Computed values

SnCdSr (space group #186) by DFT-PBEsol (remark: without LO-TO splitting) => highest Γ-point phonon frequency 150 1/cm
ordered Ba₀.₅Ca₀.₅ZnCd (space group #164) by PET-OMat-S (machine-learned potential) => lowest zone-center optical phonon frequency (negative if imaginary) 53.74 1/cm
Mg₂TeF₂ (space group #139) by DFT-HSE06 (remark: doubtful: it includes the strain energy of another functional's geometry) => E_form -2.35 eV/atom
HgAg₂GeSe₃Te (space group #8) by DFT-PBEsol => VRH shear modulus G 14.22 GPa, polycrystalline Young's modulus (Hill) 38.70 GPa, Poisson's ratio (Voigt–Reuss–Hill average) 0.361, longitudinal wave speed c_L in a polycrystal 3.159 km/s, transverse elastic wave velocity in the polycrystal 1.473 km/s, Θ_D (elastic) 164.5 K
Sn₂CdI₆ (space group #12), +1% [100] uniaxial strain, lateral dimensions fixed by r²SCAN+rVV10 => lowest zone-center optical phonon frequency (negative if imaginary) 20.65 1/cm
La₂AsTe (space group #166), +1% (112̄0) biaxial strain, out-of-plane dimension fixed by PET-OMat-S (machine-learned potential) => lowest zone-center optical phonon frequency (negative if imaginary) 90.23 1/cm
SnMo₃Nb₃Ge (space group #146) by HISS => density of states N(E) averaged over approximately E_F ± 0.2 eV 0.286 states/eV per atom
InCu₅ (space group #12), -1.5% (001) biaxial strain by DFT-r2SCAN (remark: without LO-TO splitting) => highest Γ-point phonon frequency 235 1/cm
ZnNa₄As₂ (space group #166) by DFT (LDA) => directionally averaged hole effective mass (harmonic mean) 0.648 m₀
GaAlIn₄N₆ (space group #6) by SOGGA11 => average electron effective mass 0.07 m₀
SnInAg (space group #107) by DFT (LDA) => E_form 0.04 eV/atom
AlRu₂Mn (space group #166) by PET-OMat-S (machine-learned potential) => atomic volume 13.2 Å³/atom
Y2Ag2Te (space group P-6m2) by DFT (LDA) => E_form -0.66 eV/atom
GaRuGe (space group #216) by DFT-PBEsol => calculated VBM–CBM gap 0.00 eV
PbPd₂Mn (space group #225), +2.4% (001) biaxial strain by PET-OMat-S (machine-learned potential) => energy relative to the unstrained structure 0.869 meV atom⁻¹, mean biaxial stress (tension positive) 0.375 GPa
ordered Mg₀.₅Zn₀.₅S₀.₈₇₅Se₀.₁₂₅ (space group #156) by PET-OMat-S (machine-learned potential) => VRH shear modulus G 22.92 GPa, polycrystalline Young's modulus (Hill) 60.88 GPa, second-order elastic constant C11 92.31 GPa, second-order elastic constant C12 45.08 GPa, second-order elastic constant C13 37.41 GPa, second-order elastic constant C33 106.5 GPa